Simulation summary

[DFT (r2SCAN)] V_O with 2 added H near the a-ZrO2/a-Al2O3 interface, 0.1 Å from interface 1 on the amorphous Al2O3 side (remark: one site in one model; one charge is only metastable; the glass itself may hold the carrier; the passivant doesn't stay bonded at the defect; the same calculation in HSE06 missed its lab check): (+3/+2) charge transition level above the VBM of amorphous ZrO2 = -0.35 eV